{"compound": "Langmuir–Hinshelwood step AlH₃Cl* + WCl₄* → WHCl₄* + AlH₂Cl* on W(110)", "method": "RPBE//rev-vdW-DF2", "remark": "only an estimate, as no saddle converged", "reaction barrier referenced to the separately adsorbed reactants [eV]": 0.77}
{"compound": "the gas-phase dissociative ionization e⁻ + nOctSH → CH3CH2CH2CH2CH2CH2CH2CHSH + H⁺ + 2 e⁻", "system": "parent molecule: 1-octanethiol", "method": "B2GP-PLYP-D3(BJ)//ωB97X-D3(BJ)", "remark": "not checked against measurements", "Eth (thermochemical, 0 K) [eV]": 17.45}
{"compound": "monoclinic HfO2", "space_group": "P21/c", "system": "Sc on Hf's site next to Si on Hf's site, charge -1, C1 symmetry", "method": "PBEsol at r2SCAN's lattice", "mean Si–O distance (defect Si to 3 O neighbours) [Å]": 1.678}
{"compound": "near-interfacial (V_O + 2 H) defect in the a-Al₂O₃/bixbyite In₂O₃(001) heterostructure", "system": "1.2 Å into the amorphous Al2O3 from interface 1", "method": "HISS", "remark": "one site in one model; shallow levels aren't counted; the passivant doesn't stay bonded at the defect; includes a wider rearrangement of the stack; its depth differs with its charge", "lowest-energy charge state when the Fermi level lies at the valence band edge of bixbyite In₂O₃ [e]": 4, "ground-state defect charge q for εF at the conduction-band minimum of In₂O₃ (bixbyite) [e]": 2}
{"compound": "parallel bilayer of WSi2N4 in AbBcBbA AbBcBbA stacking", "system": "sites lettered from the bottom, anions in capitals", "method": "rev-vdW-DF2", "remark": "not checked against measurements; sensitive to the choice of valence shells", "energy relative to AbBcBbA BcCaCcB stacking [meV per unit cell]": 57.38, "d_int (distance between the layers' facing atomic planes) [Å]": 3.483}
{"compound": "reaction Me-amd* → CH3NC(CH3)NCH2* + H* on Ru(10-15)", "system": "Me-amd: N,N'-dimethylacetamidinate", "method": "optB88-vdW//rev-vdW-DF2", "remark": "the same calculation in rev-vdW-DF2 missed its lab check", "activation energy from the adsorbed reactant [eV]": 0.77}
{"compound": "gaseous IrCl(PF3)2⁻", "system": "doublet, anion of: chlorobis(trifluorophosphine)iridium", "method": "ωB97X-D3(BJ)", "Ir Hirshfeld charge [e]": -0.23, "Cl Hirshfeld charge [e]": -0.39, "Hirshfeld charge on each trifluorophosphine ligand [e]": -0.19, "Hirshfeld spin population on the Ir atom": 0.58, "Hirshfeld spin population on the Cl atom": 0.10, "Hirshfeld spin population on each trifluorophosphine ligand": 0.16}
{"compound": "amorphous InGaZnO₄ quenched at 270 K/ps", "system": "O atom (of a hydroxyl; neighbours In at 2.12 Å (which has 5 O), Zn at 2.17 Å (5 O), In at 2.37 Å (6 O); H at 0.973 Å; 0.97 Å from the defect) at interstitial H (charge +1; as a hydroxyl; nearest metals Ga at 2.6 Å, Zn at 2.7 Å, In at 2.7 Å, In at 3.0 Å and In at 3.0 Å)", "method": "HSE06 on r2SCAN geometries", "remark": "such values missed their lab check; a learned potential made the glass; includes a lasting rearrangement of the glass", "C_Q(¹⁷O) [MHz]": -5.54, "electric-field-gradient (EFG) asymmetry η": 0.57}
{"compound": "the aqueous reaction HF + GeH2F(GeH3) → GeHF2(GeH3) + H2", "system": "undissociated molecules at 1 mol/L in pure water, no explicit solvent", "method": "r2SCAN-D4/SMD//B3LYP-D4", "remark": "checked against only a few measurements; the continuum hydrates HF too weakly", "free energy of reaction ΔGr (T = 25 °C) [kJ mol⁻¹]": -50.6}
{"compound": "gaseous GaMeBr", "system": "name: bromo(methyl)gallium", "method": "ωB97M-V//ωB97X-D3(BJ)", "proportion of Ga 4s character in the vertically ionised molecular orbital [%]": 30, "proportion of Ga 4p character in the vertically ionised molecular orbital [%]": 26, "proportion of C 2p character in the vertically ionised molecular orbital [%]": 16, "proportion of Br 4p character in the vertically ionised molecular orbital [%]": 16, "share of the vertical-ionization hole orbital not accounted for by the isolated atoms' occupied shells [%]": 7, "RMS radius of the orbital vacated by vertical ionization [Å]": 2.0}
{"compound": "N-substituted Si₃Ge (P-4m2, 6.25% of Ge atoms replaced, dopant density 7.5×10²⁰ cm⁻³)", "system": "ordered alloy, periodic array of neutral dopants, at the undoped r2SCAN lattice, site symmetry m, no spin-orbit coupling", "method": "LAK on r2SCAN geometries", "remark": "not checked against measurements; another form is close in energy, and other methods may prefer it", "change in energy with doping of the lowest level split from the top of the valence band, for minority spin [eV]": -0.135, "share of the valence-band-edge spectral weight in its lowest-energy split component (minority spin) [%]": 10, "shift of the second-lowest minority-spin VBM-derived level upon doping [eV]": -0.087, "minority-spin spectral weight of the second-lowest level of the split valence band edge [%]": 45, "shift on doping of the third-lowest level into which the valence band edge splits (minority spin) [eV]": 0.004, "spectral weight of the third-lowest level into which the valence band edge splits (minority spin) [%]": 33}
{"compound": "gas-phase reaction ZrCl3(NHEt) → ZrCl3 + NHEt", "method": "ωB97M(2)//PBE0-D3(BJ)", "remark": "not checked against measurements", "reaction enthalpy for bond cleavage at 298 K [kJ mol⁻¹]": 399.6}
{"compound": "Na + Au system (two neutral atoms in free space)", "system": "lowest electronic state found, head-on collision, by centre-of-mass energy", "method": "scalar-relativistic CCSD(T)", "remark": "not checked against measurements; less sure, as one determinant describes the pair poorly", "distance of closest approach at 30 eV [Å]": 1.290}
{"compound": "amorphous Ga-Zn oxide (Ga:Zn = 1:5)", "system": "Ga atom (neighbours O at 1.79, 1.84 and 1.85 Å; nearest metal Zn at 2.94 Å; 1.78 Å from the defect) with the most spin in its sphere at an O vacancy (charge +1; the missing O was bonded to 1 Ga and 2 Zn; nearest metals Ga at 1.8 Å, Zn at 1.9 Å, Zn at 2.0 Å, Zn at 3.2 Å and Ga at 3.2 Å)", "method": "LAK on r2SCAN geometries", "remark": "not checked against measurements; a learned potential made the glass; the isotropic part lacks core polarization; this form is never the stable one in HSE06", "A_iso(⁶⁹Ga) [MHz]": 513, "principal value of A(⁶⁹Ga) with the smallest magnitude [MHz]": 467, "⁶⁹Ga hyperfine tensor eigenvalue of second-largest magnitude [MHz]": 468, "gallium-69 principal hyperfine parameter A of largest magnitude [MHz]": 603}
{"compound": "non-crystalline Al₂O₃ with 7.2 surface OH groups per square nanometer", "system": "benzaldehyde adsorbed, 1.11 nm² cell", "method": "optB88-vdW//r2SCAN+rVV10", "remark": "not checked against measurements; one patch of a glass that a learned potential made; the slab has a lower form", "energy of molecular adsorption, with negative values meaning bound [eV]": -1.30}
{"compound": "a free-standing (011) film of 8 cation layers cut from polar orthorhombic (Pca21) Hf0.5Zr0.5O2", "system": "polar axis c, Hf and Zr in alternate planes, at +1.5% biaxial strain, bare, faces named by its polarization as cut", "method": "r2SCAN+rVV10", "remark": "not checked against measurements; the film left that phase as it relaxed, and what it became depends on the search", "effective coordination number (ECoN) of cation layer 7 from the positive polar face": 6.4, "effective coordination number (ECoN) of cation layer 8 from the positive polar face": 5.5}
{"compound": "second intermediate in the aqueous oxidation of the Ge-Sn bond of GeF3-SnH3 (a cluster model of GeSn) by H2O2", "system": "3 further explicit waters, etchant at 1 mol/L, multistep oxidation; at this point: adduct", "method": "ωB97M-V/SMD//B3LYP-D4", "Wiberg bond index of the Ge–Sn bond to the leaving group": 0.83, "intrinsic atomic orbital (IAO) charge on the Ge center [e]": 1.33, "IAO charge q(Sn) of the leaving atom [e]": 0.68, "Wiberg bond index of the newly formed Ge–O bond": 0.30}
{"compound": "(110)-oriented TiO₂/SnO₂ superlattice in the rutile structure", "system": "1 and 3 cation planes in turn, stress-free, space group Pm, the ideal rutile cell's axes a ≤ b", "method": "LDA", "remark": "the same calculation in PBEsol on the r2SCAN+rVV10 structure missed its lab check", "clamped-ion permittivity ε∞,a": 4.70, "high-frequency relative permittivity ε∞ in the b direction": 4.70, "high-frequency relative permittivity parallel to the c axis": 5.38}
{"compound": "a-InGaZnO (In:Ga:Zn = 1:1:2)", "system": "O atom (bonded to 1 In and 2 Ga at 1.83 to 2.26 Å), defect-free, quenched sample 2", "method": "r2SCAN with semicore states", "remark": "such values missed their lab check; a learned potential made the glass", "C_Q(¹⁷O) [MHz]": 5.57}
{"compound": "unimolecular decomposition of the isolated Os(OH)₂ cation to Os(OH) + OH⁺", "method": "ωB97M-V//ωB97X-D3(BJ)", "remark": "not checked against measurements; a ground state's spin is unsure", "reaction energy for dissociation at 0 K [eV]": 9.21}
{"compound": "ferroelectric LiNbO₃", "system": "Ge atom occupying a Li lattice site (Ge_Li), in the growth that favours it most, with chemical potentials relative to the elements of 0 eV for Ge and -2.43 eV for Li", "method": "r2SCAN with HSE06 band edges", "remark": "not checked against measurements", "formation energy at the VBM for charge state +3 [eV]": -9.98, "formation energy at the VBM for charge state +1 [eV]": -1.67, "midgap formation energy [eV]": -2.44}
{"compound": "clean TiN(100)", "system": "full inhibitor layer of hexafluoroacetylacetone (enol) (bound by Hhfac → C5HO2F6* + ½ H2), 1.78 nm² cell, 2.8 molecules per nm²", "method": "rev-vdW-DF2//r2SCAN+rVV10", "remark": "r2SCAN+rVV10 missed its lab check on layers' densities and losses; its electronic state is in doubt; the full layer is bonded otherwise than a lone molecule", "average reaction energy per molecule [eV]": -2.29, "reaction energy for refilling the vacancy left by the most weakly bound molecule [eV]": -1.45}
{"compound": "dissociative electron ionisation of an isolated GeCl₂I₂ molecule into GeClI₂⁺, atomic chlorine and 2 outgoing electrons", "method": "B2GP-PLYP-D3(BJ)//ωB97X-D3(BJ)", "remark": "not checked against measurements", "Eth (thermochemical, 0 K) [eV]": 11.33}
{"compound": "amorphous In-Ga-Zn oxide (In:Ga:Zn = 5:1:3)", "system": "In atom (bonded to 4 O and 1 H; to 6 O without the defect; 1.84 Å from the defect) at interstitial H (charge -1; as H on metal; nearest metals Zn at 1.7 Å, In at 1.8 Å, Zn at 2.6 Å, Zn at 3.1 Å and Ga at 3.2 Å)", "method": "r2SCAN", "remark": "not checked against measurements; a learned potential made the glass; usually not the lowest form at this charge; without the cell's charged background, about 0.2 eV higher per unit of positive charge; with the core hole its sign may differ", "initial-state In 1s core-level shift (CLS) from the mean In binding energy in the defect-free film [eV]": 0.28, "defect-induced initial-state shift in the In 1s binding energy of the same atom [eV]": -0.16}
{"compound": "C dangling bond back-bonded to three Si atoms near the interface of SiO₂ on the polar (0001) and (000-1) faces of 4H-SiC", "system": "0.8 Å into the 4H-SiC from interface 2, the C face, (000-1), of 4H-SiC against SiO2, total charge 0, reaction: C• + H2 → C-H + H", "method": "HISS", "remark": "one path at one site in one model; the products have a lower arrangement; the same calculation in HSE06 missed its lab check", "EFS relative to neutral DB + H₂(g) [eV]": 0.38}
{"compound": "HfO₂ (Pbcn, SG 60) with magnesium at 3.12% of cation sites, charge neutrality being kept by oxygen vacancies at 1.56% of oxygen sites", "system": "clamped to the polar phase's (111) plane at +3% biaxial strain, in its own lowest orientation, one quasi-random Hf31MgO63 cell", "method": "r2SCAN+rVV10", "remark": "not checked against measurements", "energy difference from the polar Pca2_1 film, E − E_film(Pca2_1) [meV per formula unit]": 30.5}
{"compound": "Cl-covered Si(001)-2×1 with rebonded SB steps", "system": "reaction GeH2(g) + Cl* → GeH2Cl* (insertion in a surface bond) at a surface Si atom that is rebonded to a step, 4.73 nm² cell", "method": "r2SCAN+rVV10", "remark": "not checked against measurements", "energy of adsorption before reaction, with negative values for bound states [eV]": -1.31, "reaction energy ΔE, separated reactants → product [eV]": -2.02}
{"compound": "non-crystalline TiO₂ with 4.1 surface OH groups per square nanometer", "system": "H2 adsorbed on a full inhibitor layer of acetic acid (bound by AcOH + OH* → C2H3O2* + H2O; 4.1 per nm²), 1.46 nm² cell", "method": "optB88-vdW//r2SCAN+rVV10", "remark": "r2SCAN+rVV10 missed its lab check on layers' densities and losses; one patch of a glass that a learned potential made", "energy of molecular adsorption, with negative values meaning bound [eV]": -0.11}
{"compound": "tetragonal rutile O₂Sn", "system": "Co atom occupying a Sn lattice site (Co_Sn)", "method": "HSE06", "remark": "a charge may not be stable; the carriers may be the host's own; a further charge may be stable; this method missed its lab check", "highest thermodynamically stable charge state [e]": 3}
{"compound": "oxygen vacancy near the a-Al₂O₃/a-InGaZn₄O₇ interface", "system": "0.4 Å into the amorphous Al2O3 from interface 2", "method": "TASK", "remark": "one site in one model; a nearby site is lower; a lower state of another sort isn't counted; includes a wider rearrangement of the stack; an unsure charge correction; a lower structure may be missing; the same calculation in HSE06 missed its lab check", "(+2/0) charge transition level above the a-InGaZn₄O₇ VBM [eV]": 1.89}
{"compound": "cubic BP", "system": "Ta in an interstitial position (Taᵢ)", "method": "HSE06", "remark": "a lower state may be missing; spin-orbit coupling matters here, and is left out; less sure for a partly filled d or f shell; a charge may not be stable; this method missed its lab check", "trap level Et − Ev (2+/+) [eV]": 0.13, "trap depth Ec − Et (2+/+) [eV]": 1.83}
{"compound": "glassy Hf₂Si₂O₅N₂", "system": "reaction Si-N + H2O → Si-OH + H-N of one molecule with one Si-N bond, at one 1.69 Å bond picked as typical, with the attacked Si bonded to 3 O and 1 N, and the leaving N to 2 Si and 1 Hf at angles of 121° and 139° to the bond, in the product", "method": "r2SCAN+rVV10", "remark": "a learned potential made the glass; other bonds change too; the attacked bond doesn't fully break", "interatomic distance from the attacked Si center to the leaving-group N [Å]": 1.80, "separation between the Si under attack and the incoming molecule's O [Å]": 1.75, "distance between the attacking molecule's oxygen and the transferring hydrogen [Å]": 3.23, "d(N_leaving–H_transferred) [Å]": 1.04}